First-principles data

KSe in P6_3/mmc, using the KTe cell parameters by HSE06 -> lowest Γ-point phonon frequency excluding acoustic modes (imaginary reported as negative) 20.83 cm⁻¹
NiAs-type ScTe, uniaxial ε_[11-20] = +3%, ε_⊥ = 0 by TM (remark: doubtful) -> average v_F 3.036 10⁵ m/s
InAl6N7 in R3m, +0.5% axial strain in the [0001] direction by HSE12s -> calculated smallest valence-to-conduction band gap at the same k-point 2.585 eV
CaPdCu4 in F-43m, using the CaPdAg4 cell parameters by PBEsol (remark: without LO-TO splitting) -> ω_max(Γ) 146 cm⁻¹
Ti4O2PSe in P-6m2 by LDA -> volume 12.1 Å3/atom
CdSn in Pm-3m by LDA -> volume 23.4 Å3/atom
HfAuCuIn in F-43m by PET-OMat-S (machine-learned potential) -> volume 18.1 Å3/atom
GeH3Cl in Cmc2_1, 4.5 GPa by HSE06+D3 -> lowest Γ-point phonon frequency excluding acoustic modes (imaginary reported as negative) 67.84 cm⁻¹
Li3SbSe2Te2 in Cmm2 by PBEsol -> formation enthalpy -0.55 eV per atom
InGaAl2P2Sb2 in P2 by r2SCAN -> volume 25.9 Å3/atom
Pb4SSe2Te in P2/m by HISS+SOC (remark: doubtful: the gap is so narrow that the bands may be crossed or inverted) -> calculated smallest valence-to-conduction band gap at the same k-point 0.129 eV
Sb4Se3 in R-3m, uniaxial ε_[1-100] = +2%, ε_⊥ = 0 by r2SCAN+D3(BJ) -> calculated VBM–CBM gap 0.00 eV
TiNbC2 in P-6m2 by r2SCAN -> formation enthalpy -0.72 eV per atom
RbHS in Cmcm, ε_biax = +2% in the (001) plane, all other strains zero by r2SCAN -> strain energy E_s 1.846 meV per atom, mean biaxial stress (tension positive) 0.545 GPa
ordered Mg0.25Hg0.75S in I-42m by TASK -> directionally averaged hole effective mass (harmonic mean) 0.385 m0
La2VAsO8 in I-4m2 by HSE03 -> calculated VBM–CBM gap 4.78 eV
In2Al4AsSb5 in P3m1 by PBEsol -> elastic constant C44 23.16 GPa, Poisson's ratio (Hill) 0.286, empirical Vickers hardness estimate 3.859 GPa, polycrystalline longitudinal sound velocity 4.238 km s⁻¹, polycrystalline transverse sound velocity 2.322 km s⁻¹, Debye temperature (elastic) 248.6 K
MgCu2Ga in C2/m by HSE06 -> DOS within ~0.4 eV of E_F 0.211 states/eV per atom
MgY2SnO6 in R-3 by SevenNet-0 (machine-learned potential) (remark: without LO-TO splitting) -> ω_max(Γ) 623 cm⁻¹
ordered Cd0.4Zn0.6S0.6Se0.4 in R3m by PET-OMat-S (machine-learned potential) -> bulk elastic modulus 55 GPa
BaNi3Zn2 in P6/mmm by r2SCAN -> formation enthalpy -0.11 eV per atom
Ti2Ir in I4/mmm by PET-OMat-S (machine-learned potential) -> arithmetic mean of the Voigt and Reuss shear moduli 88.33 GPa, isotropic Young's modulus in the Voigt–Reuss–Hill (VRH) scheme 226.4 GPa, elastic constant C11 255.7 GPa, elastic constant C12 145.7 GPa, elastic constant C13 125.8 GPa, elastic constant C33 251.2 GPa
Rb2CaI3Cl in Immm by SevenNet-l3i5 (machine-learned potential) -> formation enthalpy -1.80 eV per atom
CaLuLiS3 in C2/m by PET-MAD-S 1.6 (machine-learned potential) -> volume 20.5 Å3/atom